Computed values

Crystal  Symmetry  System  Method  Theoretical bandgap energy [eV]
Li3LaAs2  P-3m1  on the lattice of Li3LaSb2  DFT-HSE06  1.12